Simulation summary

crystal, space group, system, functional, remark, result
In2Ga2NSb3, P4mm, -, HSE06 hybrid DFT, "doubtful: the cells may differ in a second way, such as a distortion that only some of them made, so their differences needn't come from the stated change", density of states N(E) averaged over approximately EF ± 0.2 eV 0.362 states/eV per atom
Hf₂Ti₂PdCu, "Cmmm, no. 65", -, DFT (PBEsol), -, density of states N(E) averaged over approximately EF ± 0.2 eV 0.610 states/eV per atom
FeNi₂Co₂Pt₄, "Cm, no. 8", -, DFT (PBEsol), -, density of states N(E) averaged over approximately EF ± 0.2 eV 1.010 states/eV per atom; degree of spin polarisation around EF -52.19 %; maximum spin magnetic moment on a single atom 2.897 μB
1T-silicon ditelluride, -, -, r2SCAN+D3(BJ), -, density of states N(E) averaged over approximately EF ± 0.2 eV 0.397 states/eV per atom; ⟨vF⟩ 5.154 10⁵ m/s
Pd₆Cu₂B, "Fm-3m, no. 225", +2% biaxial strain in the (001) plane, r2SCAN+rVV10, -, density of states N(E) averaged over approximately EF ± 0.2 eV 0.486 states/eV per atom
Fe₂Pd₂Ni₃, "C2/m, no. 12", -, SOGGA, -, density of states N(E) averaged over approximately EF ± 0.2 eV 0.969 states/eV per atom; degree of spin polarisation around EF -70.45 %; maximum spin magnetic moment on a single atom 2.831 μB
PdPt₂PTe, "P2₁/m, no. 11", -, DFT-LDA, -, density of states N(E) averaged over approximately EF ± 0.2 eV 0.436 states/eV per atom
PbSiGe₆, "I-4, no. 82", "-2.25% biaxial strain in the (110) plane, other dimensions held", DFT (PBEsol), -, density of states N(E) averaged over approximately EF ± 0.2 eV 0.027 states/eV per atom; strain energy 12.71 meV per atom; average in-plane stress (tensile positive) -3.859 GPa